TaIr2Cu (I4/mmm), (100) surface, 7.9 Å film / mBEEF (remark: doubtful) / density of states within about 0.2 eV of the Fermi level 0.731 states/eV per atom
NiPt (I41/amd), (001) surface, 3.8 Å film / LDA / density of states within about 0.2 eV of the Fermi level 1.746 states/eV per atom / spin polarisation near the Fermi level -37.23 % / largest spin moment on one atom 0.773 μB / magnetocrystalline anisotropy (positive for an easy axis) -2.495 meV/atom / magnetocrystalline anisotropy per area of the film (positive for an easy axis) -11.97 mJ/m² / orbital moment of the most magnetic element 0.033 μB